DFT results

r2SCAN meta-GGA gives Sn<sub>4</sub>Pt<sub>2</sub>Rh (space group C2/m, #12) a calculated band gap with spin-orbit coupling of 0.00 eV.

HSE06 hybrid DFT predicts that RhAuTe<sub>4</sub> (space group P2/m, #10) has a calculated band gap with spin-orbit coupling of 0.00 eV.